Computed values

Formula	Symmetry	Method	Result
Ta2Nb2AsP3	Pmm2	r2SCAN+D3(BJ)-ATM+SOC	density of states within about 0.2 eV of the Fermi energy 0.099 states/eV per atom
PdCoSi	F-43m, cubic	SOGGA	density of states within about 0.2 eV of the Fermi energy 0.615 states/eV per atom; ⟨vF⟩ 4.444 10⁵ m/s; arithmetic mean of the Voigt and Reuss shear moduli 67.81 GPa; E_Hill 182.8 GPa; elastic stiffness constant C11 337.6 GPa; elastic stiffness constant C12 131.4 GPa